First-principles data

We ran HSE06 on interstitial F next to interstitial O in diamond cubic Si (Fd-3m) (net spin 0 μB at charge +1 and 1 μB at charge 0) (remark: one charge is never the lowest (negative U); from an extrapolated curve; such barriers missed their lab check, and real ones can be far lower) and found that its classical thermal barrier for electron capture from the 1D configuration-coordinate model, starting charge state +1 is 0.06 eV.

When a near-interface Si dangling bond with three O back-bonds at SiO2/Si(110) (4.3 Å into the amorphous SiO2 from interface 2, total charge 0, reaction: Si-H + HF → Si-F + H2) is calculated with HSE06 + transition-state theory with a kT/h prefactor (remark: one path at one site in one model; the reactants have a lower arrangement; not checked against measurements), the common logarithm of the forward rate coefficient in s⁻¹, with zero-point correction, at 125 °C is -2.2 and the common logarithm of the forward rate coefficient in s⁻¹, with zero-point correction, at 400 °C is 4.2.

We ran DD-PBE0 on HSE06 geometries on As replacing Ge next to As replacing Ge in rutile germanium dioxide (P42/mnm) (charge +1, spin 1/2, about C2v symmetry, nucleus: O with 1 As at 1.88 Å and 2 Ge at 1.88 to 1.93 Å, 1.88 Å from the atom with the most spin, mean of 2 alike) (remark: this charge is never the stable one) and found that its ¹⁷O hyperfine coupling (Axx + Ayy + Azz)/3 is -86.6 MHz, its anisotropic ¹⁷O hyperfine coupling constant b (A∥ = a + 2b) is -14.2 MHz, its ¹⁷O quadrupole coupling constant is 8.43 MHz and its ∫(ρ↑ − ρ↓) dV over the atom's Voronoi cell is 0.085 electrons.

When aqueous-phase scission of the yttrium–oxygen bond in Y(OH)F(H2O)-OY(OH)2(H2O) (a molecular model for Y2O3) by the F⁻ ion (3 further explicit waters, etchant at 1 mol/L, a path on which the metal first binds the new group) is calculated with ωB97M-V/C-PCM//B3LYP-D4 (remark: this method missed its lab check; the change with temperature is unreliable; rough, as its top isn't a saddle; the metal has fewer neighbors than in many solids, so may react far more easily than its film; the metal may hold too few waters; ωB97M-V's barriers on metals are below measured ones; forms with a further bridge, which can be much lower, were left out), the common logarithm of the transition-state theory (TST) rate per bond per second in 1 molar etchant at 80 °C is 5.8.

We ran LC-ωPBE-D3(BJ)/SMD//B3LYP-D4 on the aqueous cleavage of the Ge-Si bond of Ge(SiH3)(OH)F-SiH3 (a cluster model of SiGe) by HF2⁻ (3 further explicit waters, etchant at 1 mol/L, an alternative to the lowest path found, associative path) (remark: this method missed its lab check; rough, as a constrained structure stands in for a saddle; ωB97M-V's barriers for Ge and SiGe are far above those from measured etch rates) and found that its activation free energy at 25 °C (largest rise from the reactants or any earlier minimum) is 153.5 kJ/mol.

We ran HSE06 on r²SCAN geometries on an In atom (bonded to 5 O at 2.02 to 2.21 Å) in amorphous In-Ga-O with In:Ga = 1:1 (defect-free, quenched sample 7) (remark: such values missed their lab check, which had only other elements; a learned potential made the glass; the sign means little, as η is near 1) and found that its ¹¹⁵In NMR quadrupolar coupling parameter C_Q is 384 MHz.

When Al(CH3CH(CH2)CH3)3Br* + TaBr4* → Al(CH3CH(CH2)CH3)2Br* + Ta(CH3CH(CH2)CH3)Br4* on the Al-terminated Al3Ta(110) surface is calculated with harmonic transition-state theory on r²SCAN+rVV10//rev-vdW-DF2 (remark: the same calculation in rev-vdW-DF2 missed its lab check on barriers; a much lower path may exist), the 200 °C forward rate constant per site at unit coverages, log10(k/s⁻¹) is -8.4, the 300 °C forward rate constant per site at unit coverages, log10(k/s⁻¹) is -4.9, the 400 °C forward rate constant per site at unit coverages, log10(k/s⁻¹) is -2.4 and the 300 °C reverse rate constant per site at unit coverages, log10(k/s⁻¹) is -0.5.

When an N atom (in C3H8HfN; bonded to 2 C and Hf) of the adsorbed product of the step O-H* + (O)2Hf(NEtMe)2* → (O)3Hf(NEtMe)* + HNEtMe (earlier: Hf(NEtMe)4 binds at O-H and loses NEtMe as HNEtMe, then the grafted group loses NEtMe as HNEtMe to another O-H) on monoclinic HfO2(001) hydroxylated to 7.6 bridged OH groups/nm² (coverage 0.95 per nm²) is calculated with HSE06 ΔSCF on r²SCAN+rVV10 geometries (remark: not checked against measurements; the product may have lower forms), the change in N 1s binding energy from its value for N bonded to 2 C and one Hf in tetrakis(ethylmethylamido)hafnium(IV) vapour is 0.00 eV.